Simulation summary

| compound | space group | system | theory | ¹⁴N A-tensor eigenvalue of smallest magnitude [MHz] | intermediate-magnitude principal value of the ¹⁴N hyperfine tensor [MHz] | largest-magnitude principal value of the ¹⁴N hyperfine tensor [MHz] | core contribution to A_iso(¹⁴N) [MHz] |
|---|---|---|---|---|---|---|---|
| wurtzite AlN | P63mc | Ga on Al's site next to interstitial N, charge +2, spin 1/2, about C1 symmetry, nucleus: N with 1 N at 1.18 Å and 2 Al at 1.95 to 2.00 Å, part of the defect, 1.18 Å from the atom with the most spin | hybrid DFT (HSE06) | -14.2 | -17.8 | 33.7 | -14.3 |